DFT results

With r2SCAN molecular dynamics, we obtain for the recoil ejection of HfCl3 from the surface of amorphous HfO2 with 6.7 OH per nm², then modified (added HCl: 5.0 per nm²) (kick along the outward normal to the group HfCl3 as a whole with ligands that it shared with its neighbours, which has 4 Hf-O and 1 Cl-Hf bonds to the surface and whose Hf lies 1.85 Å below the highest atom, 1.19 nm² cell at 0 K, one trajectory after a recoil of 8.154 eV, the departing fragment being the kicked atoms with any ligands that hung on them, less any that have broken away) (remark: may be off, as the trajectory didn't conserve energy well; a learned potential made the glass) a force pulling the departing fragment back (at 23.8 fs) of 5.57 eV/Å, a force pulling the departing fragment back (at 50.8 fs) of 4.23 eV/Å, a force pulling the departing fragment back (at 88.3 fs) of 2.12 eV/Å, a force pulling the departing fragment back (at 134.8 fs) of 1.53 eV/Å, a force pulling the departing fragment back (at 200.8 fs) of 0.35 eV/Å and a force pulling the departing fragment back (at 274.44 fs) of -1.02 eV/Å.